DFT results

| formula | symmetry | functional | result |
|---|---|---|---|
| Tl3Sr2CeSe6 | C2/m | r2SCAN+rVV10 | Se 4p orbital occupancy per atom 4.8; centre of gravity of the occupied Se 4p states with respect to the Fermi energy -1.58 eV |
| C17H13NO3 | P-1 | r2SCAN+rVV10 | N 2p orbital occupancy per atom 3.2; normalized first moment of the occupied N 2p projected density of states about the VBM -4.97 eV |
| Mg3PdAu | Cmcm | r2SCAN meta-GGA | Pd 4d orbital occupancy per atom 9.7; centre of gravity of the occupied Pd 4d states with respect to the Fermi energy -3.08 eV; Au 5d orbital occupancy per atom 9.8; centre of gravity of the occupied Au 5d states with respect to the Fermi energy -5.28 eV |
| Nb2NiSi2 | C2/m | r2SCAN meta-GGA | Nb 4d orbital occupancy per atom 4.4; centre of gravity of the occupied Nb 4d states with respect to the Fermi energy -2.78 eV; Ni 3d orbital occupancy per atom 8.9; centre of gravity of the occupied Ni 3d states with respect to the Fermi energy -2.82 eV; Si 3p orbital occupancy per atom 2.9; centre of gravity of the occupied Si 3p states with respect to the Fermi energy -4.31 eV |
| Ag2Zn(CO3)2 | C2/m | r2SCAN meta-GGA | O 2p orbital occupancy per atom 4.9; normalized first moment of the occupied O 2p projected density of states about the VBM -4.19 eV |
| Ba3Sr3ZnIn2 | P-62m | r2SCAN meta-GGA | Ba 5p orbital occupancy per atom 6.0; centre of gravity of the occupied Ba 5p states with respect to the Fermi energy -14.27 eV; Zn 3d orbital occupancy per atom 10; centre of gravity of the occupied Zn 3d states with respect to the Fermi energy -7.20 eV; In 5s orbital occupancy per atom 1.7; centre of gravity of the occupied In 5s states with respect to the Fermi energy -4.92 eV |
| La4CoNi2 | C2/m | r2SCAN meta-GGA | La 5d orbital occupancy per atom 2.3; centre of gravity of the occupied La 5d states with respect to the Fermi energy -1.72 eV; La 4f orbital occupancy per atom 0.2; centre of gravity of the occupied La 4f states with respect to the Fermi energy -1.51 eV; Co 3d orbital occupancy per atom 8.0; centre of gravity of the occupied Co 3d states with respect to the Fermi energy -1.44 eV |
| C16H19ClFN | P-1 | r2SCAN+rVV10 | C 2p orbital occupancy per atom 2.9; normalized first moment of the occupied C 2p projected density of states about the VBM -4.42 eV; H 1s orbital occupancy per atom 0.7; normalized first moment of the occupied H 1s projected density of states about the VBM -5.27 eV; N 2p orbital occupancy per atom 3.2; normalized first moment of the occupied N 2p projected density of states about the VBM -6.78 eV |
| BaIn2O4 | P2_1/c | r2SCAN meta-GGA | O 2p orbital occupancy per atom 5.1; normalized first moment of the occupied O 2p projected density of states about the VBM -1.74 eV |
| quadruple perovskite SrCu3Sn4O12 | - | r2SCAN meta-GGA | O 2p orbital occupancy per atom 5.1; normalized first moment of the occupied O 2p projected density of states about the VBM -3.12 eV |
| BaCaPt2As2 | P-3m1 | r2SCAN meta-GGA | As 4p orbital occupancy per atom 4.1; centre of gravity of the occupied As 4p states with respect to the Fermi energy -3.15 eV |
| Fr4AmO4 | C2/m | r2SCAN+rVV10 | Am 6d orbital occupancy per atom 1.5; normalized first moment of the occupied Am 6d projected density of states about the VBM -3.38 eV; Am 5f orbital occupancy per atom 5.9; normalized first moment of the occupied Am 5f projected density of states about the VBM -1.50 eV; O 2p orbital occupancy per atom 5.0; normalized first moment of the occupied O 2p projected density of states about the VBM -2.64 eV |